According to DFT (PBEsol), ordered PtGe0.5Si0.5 (Pmn2_1) has a near-Fermi-level density of states (DOS, window half-width ≈ 0.2 eV) of 0.247 states/eV per atom.
At the r2SCAN meta-GGA level, a neutral vacant Rb site (Va_Rb) in K2PtCl6-type WRb2Cl6 (36-site supercell) (remark: doubtful: the average over energy may be far from the value at the Fermi level itself, and can even change the other way) shows a near-Fermi-level density of states (DOS, window half-width ≈ 0.4 eV) of 0.757 states/eV per atom.
At the BLYP level, a (10-10) surface slab of Li2Ca (thickness ≈ 11 Å) shows a work function of 2.45 eV.
According to PET-OMat-S (machine-learned potential), RhPt (P4/mmm) has an average volume per atom of 14.8 Å3/atom.
At the r2SCAN meta-GGA level, a neutral vacant Ta site (Va_Ta) (next to 10 Al and 2 Ta) in Al5Ta3 (Pmmm) (32-site supercell) shows a near-Fermi-level density of states (DOS, window half-width ≈ 0.4 eV) of 0.416 states/eV per atom.
According to MACE-MPA-0 (machine-learned potential), TaNbAsP (P3m1) has an average volume per atom of 16.3 Å3/atom.
According to DFT (PBE), YScInN3 (Imm2) has an E_f of -1.07 eV atom⁻¹.
According to HSE06 hybrid DFT, a neutral O vacancy (site 1 of 4) in AgFeMo2O8 (P2) (24-atom cell) (remark: not the ground state) has a theoretical energy separation between the highest filled and lowest empty states of 1.110 eV, a net μ_spin per cell of 8 Bohr magnetons and a maximum atom-resolved spin moment of 3.558 Bohr magnetons.